Within DFT-PBEsol, a W interstitial (W_i) in monoclinic hafnium zirconate (Pc, No. 7) (chemically ordered alloy, most stable configuration on the diffusion path) (remark: a rival form or path lies close; not checked against measurements) is found to have a lowest principal value of the elastic dipole tensor for q = +2, EF = E_VBM (positive = expansive) of 14.2 eV, an intermediate principal value of the elastic dipole tensor (positive = expansive) for charge state +2, Fermi level at the VBM of 23.1 eV and a largest principal value of the elastic dipole tensor in charge state +2 with the Fermi level at the VBM (positive for lattice expansion) of 27.6 eV. The Ta–vacancy pair (v_Co–Ta_Co) in hcp cobalt metal (P63/mmc, No. 194) (ground-state configuration along the migration path) was studied in DFT-PBEsol (remark: a rival form or path lies close; the same calculation in RPBE missed its lab check), where its minimum principal component of the elastic dipole tensor (positive = expansive) equals -0.8 eV, its second-largest principal component of the elastic dipole tensor (positive if the defect expands the lattice) equals 1.0 eV and its largest eigenvalue of the defect force-dipole tensor (positive when the defect expands the lattice) equals 5.5 eV. Within DD-r2SCAN, a Se substitutional on N (Se_N) in beta-trisilicon tetranitride (lowest-energy configuration for each charge state) (remark: not checked against measurements) is found to have a lowest principal value of the elastic dipole tensor for q = +1, EF = E_VBM (positive = expansive) of 9.3 eV, an intermediate principal value of the elastic dipole tensor (positive = expansive) for charge state +1, Fermi level at the VBM of 21.0 eV and a largest principal value of the elastic dipole tensor in charge state +1 with the Fermi level at the VBM (positive for lattice expansion) of 27.5 eV. A complex of a H interstitial and a F substitutional on O (H_i–F_O) in zircon-type hafnium(IV) silicate (lowest-energy configuration for each charge state) was studied in DFT-HSE06 (remark: the pair may not be bound; not checked against measurements), where its lowest principal value of the elastic dipole tensor for q = +2, EF = E_VBM (positive = expansive) equals 3.2 eV, its intermediate principal value of the elastic dipole tensor (positive = expansive) for charge state +2, Fermi level at the VBM equals 5.2 eV and its largest principal value of the elastic dipole tensor in charge state +2 with the Fermi level at the VBM (positive for lattice expansion) equals 8.2 eV. A complex of a missing O atom and a N substitutional on O (v_O–N_O) in monoclinic hafnium(IV) oxide (P21/c, No. 14) (ground-state configuration along the migration path) was studied in DFT-PBEsol (remark: a rival form or path lies close; not checked against measurements), where its lowest principal value of the elastic dipole tensor for q = -1, EF = E_VBM (positive = expansive) equals -1.8 eV, its intermediate principal value of the elastic dipole tensor (positive = expansive) for charge state -1, Fermi level at the VBM equals 0.0 eV and its largest principal value of the elastic dipole tensor in charge state -1 with the Fermi level at the VBM (positive for lattice expansion) equals 4.6 eV. Within DFT-HSE06, a complex of a missing N atom and a Ge substitutional on Ga (v_N–Ge_Ga) in wurtzite gallium mononitride (P63mc, No. 186) (lowest-energy configuration for each charge state) (remark: not checked against measurements) is found to have a lowest principal value of the elastic dipole tensor for q = +1, EF = E_VBM (positive = expansive) of -3.9 eV, an intermediate principal value of the elastic dipole tensor (positive = expansive) for charge state +1, Fermi level at the VBM of -3.9 eV and a largest principal value of the elastic dipole tensor in charge state +1 with the Fermi level at the VBM (positive for lattice expansion) of 5.8 eV. Within DFT-HSE06, a complex of a missing Y atom and a Ti substitutional on Y (v_Y–Ti_Y) in C-type yttrium sesquioxide (ground-state configuration along the migration path) (remark: a rival form or path lies close; not checked against measurements) is found to have a lowest principal value of the elastic dipole tensor for q = -2, EF = E_VBM (positive = expansive) of -7.7 eV, an intermediate principal value of the elastic dipole tensor (positive = expansive) for charge state -2, Fermi level at the VBM of -2.7 eV and a largest principal value of the elastic dipole tensor in charge state -2 with the Fermi level at the VBM (positive for lattice expansion) of 3.2 eV. Within HSEsol, a complex of a missing Mg atom and a B substitutional on Mg (v_Mg–B_Mg) in cubic magnesium monoxide (Fm-3m, No. 225) (lowest-energy configuration for each charge state) (remark: not checked against measurements) is found to have a lowest principal value of the elastic dipole tensor for q = -1, EF = E_VBM (positive = expansive) of -3.2 eV, an intermediate principal value of the elastic dipole tensor (positive = expansive) for charge state -1, Fermi level at the VBM of 0.3 eV and a largest principal value of the elastic dipole tensor in charge state -1 with the Fermi level at the VBM (positive for lattice expansion) of 7.4 eV. Within DFT-PBEsol, a H interstitial (H_i) in cubic zinc telluride (ground-state configuration along the migration path) (remark: a rival form or path lies close; not checked against measurements) is found to have a lowest principal value of the elastic dipole tensor for q = +1, EF = E_VBM (positive = expansive) of 5.0 eV, an intermediate principal value of the elastic dipole tensor (positive = expansive) for charge state +1, Fermi level at the VBM of 5.0 eV and a largest principal value of the elastic dipole tensor in charge state +1 with the Fermi level at the VBM (positive for lattice expansion) of 6.5 eV. Within DFT-r2SCAN, a complex of a H interstitial and a C substitutional on N (H_i–C_N) in wurtzite aluminium nitride (lowest-energy configuration for each charge state) (remark: not checked against measurements) is found to have a lowest principal value of the elastic dipole tensor for q = +1, EF = E_VBM (positive = expansive) of 3.0 eV, an intermediate principal value of the elastic dipole tensor (positive = expansive) for charge state +1, Fermi level at the VBM of 8.3 eV and a largest principal value of the elastic dipole tensor in charge state +1 with the Fermi level at the VBM (positive for lattice expansion) of 10.1 eV. A complex of a H interstitial and a missing N atom (H_i–v_N) in c-boron nitride (lowest-energy configuration for each charge state) was studied in DD-r2SCAN (remark: not checked against measurements), where its lowest principal value of the elastic dipole tensor for q = +1, EF = E_VBM (positive = expansive) equals 1.6 eV, its intermediate principal value of the elastic dipole tensor (positive = expansive) for charge state +1, Fermi level at the VBM equals 1.6 eV and its largest principal value of the elastic dipole tensor in charge state +1 with the Fermi level at the VBM (positive for lattice expansion) equals 13.6 eV. Within RPBE, an Y substitutional on Co (Y_Co) in FeSi-type cobalt monosilicide (remark: not checked against measurements) is found to have a minimum principal component of the elastic dipole tensor (positive = expansive) of 26.7 eV, a second-largest principal component of the elastic dipole tensor (positive if the defect expands the lattice) of 26.7 eV and a largest eigenvalue of the defect force-dipole tensor (positive when the defect expands the lattice) of 30.0 eV. A Rh substitutional on Ga (Rh_Ga) in beta-gallium sesquioxide (C2/m, No. 12) (lowest-energy configuration for each charge state) was studied in DFT-HSE06 (remark: the supercell may bias an open shell's anisotropy; not checked against measurements), where its lowest principal value of the elastic dipole tensor for q = +2, EF = E_VBM (positive = expansive) equals 0.5 eV, its intermediate principal value of the elastic dipole tensor (positive = expansive) for charge state +2, Fermi level at the VBM equals 3.1 eV and its largest principal value of the elastic dipole tensor in charge state +2 with the Fermi level at the VBM (positive for lattice expansion) equals 3.7 eV. A C interstitial (C_i) in wurtzite beryllium monoxide (P63mc, No. 186) (ground-state configuration along the migration path) was studied in DFT-PBEsol (remark: a rival form or path lies close; not checked against measurements), where its lowest principal value of the elastic dipole tensor for q = -2, EF = E_VBM (positive = expansive) equals 15.2 eV, its intermediate principal value of the elastic dipole tensor (positive = expansive) for charge state -2, Fermi level at the VBM equals 26.5 eV and its largest principal value of the elastic dipole tensor in charge state -2 with the Fermi level at the VBM (positive for lattice expansion) equals 36.8 eV. A P substitutional on Si (P_Si) in orthorhombic disilicon dinitride oxide (Cmc21, No. 36) (lowest-energy configuration for each charge state) was studied in DFT-r2SCAN (remark: not checked against measurements), where its lowest principal value of the elastic dipole tensor for q = -1, EF = E_VBM (positive = expansive) equals -2.2 eV, its intermediate principal value of the elastic dipole tensor (positive = expansive) for charge state -1, Fermi level at the VBM equals 6.4 eV and its largest principal value of the elastic dipole tensor in charge state -1 with the Fermi level at the VBM (positive for lattice expansion) equals 14.9 eV. A zirconium–oxygen divacancy (v_Zr–v_O) in tetragonal zirconium(IV) silicate (I41/amd, No. 141) (lowest-energy configuration for each charge state) was studied in DFT-r2SCAN (remark: not checked against measurements), where its minimum principal component of the elastic dipole tensor for q = 0 (positive = expansive) equals -5.1 eV, its intermediate eigenvalue of the elastic dipole tensor in charge state 0 (positive for lattice expansion) equals 8.9 eV and its maximum eigenvalue of the elastic dipole tensor Pij for q = 0 (positive = expansive) equals 20.4 eV.